Simulation summary

We ran DFT-PBEsol on Ca-doped polar orthorhombic (Pca2_1) ZrO2 with Ca on 3.12% of cation sites, compensating vacancies on 1.56% and uncompensated vacancies on 1.56% of the O sites (stress-free, one quasi-random Zr31CaO62 cell, uniform polarization reversal with oxygen crossing the cation planes, through Pbcm) (remark: the same calculation in r2SCAN+rVV10 missed its lab check; real films switch at far lower fields) and found that its intrinsic coercive field for forward switching, from the steepest slope of the energy path is 14.2 MV/cm and its E_c (intrinsic, max. path slope, backward) is 14.1 MV/cm. We ran binary-encounter-Bethe (BEB) theory on Hartree-Fock orbitals with an ωB97M-V threshold on gaseous Ru(dmpd) (name: (2,4-dimethylpentadienyl)ruthenium) (remark: not checked against measurements; Hartree-Fock's electronic state may differ from DFT's) and found that its 8 eV total electron ionisation (EI) cross-section is 0.498 Å², its 10 eV total electron ionisation (EI) cross-section is 1.24 Å², its 12 eV total electron ionisation (EI) cross-section is 2.59 Å², its 15 eV total electron ionisation (EI) cross-section is 5.01 Å², its 20 eV total electron ionisation (EI) cross-section is 9.93 Å² and its 30 eV total electron ionisation (EI) cross-section is 16.9 Å². We ran HISS on interstitial O in amorphous InGaZnO4 (cooled at 270 K/ps) (at a site where it rests at charge 0 as a peroxide ion, with O bonded to In at 2.16 Å, In at 2.19 Å, Zn at 2.37 Å, and O bonded to Zn at 1.96 Å, Zn at 2.06 Å) (remark: a learned potential made the glass; not checked against measurements, and a related check on crystals missed; a single hole may be bound too weakly; one site in one model; a lower form of another sort isn't counted) and found that its E_CBM - E(0/-) is 0.59 eV, its E_CBM - E(-/2-) is 1.83 eV, its E(0/-) - E_VBM is 2.83 eV and its E(-/2-) - E_VBM is 1.59 eV. We ran LAK on r²SCAN geometries on an H atom (of a hydroxyl; nearest O at 0.972 and 2.22 Å; its O has In at 2.24 Å (which has 5 O), In at 2.33 Å (6 O), In at 2.37 Å (6 O), Zn at 2.49 Å (5 O)) at interstitial H (charge +1; as a hydroxyl; nearest metals Zn at 2.5 Å, In at 2.7 Å, Zn at 2.7 Å, In at 2.8 Å and Zn at 2.8 Å) in amorphous In-Ga-Zn oxide (In:Ga:Zn = 3:1:1) (remark: such values missed their lab check, which had only other elements; a learned potential made the glass) and found that its C_Q (e²qQ/h) of ²H is 0.277 MHz and its η_Q is 0.03.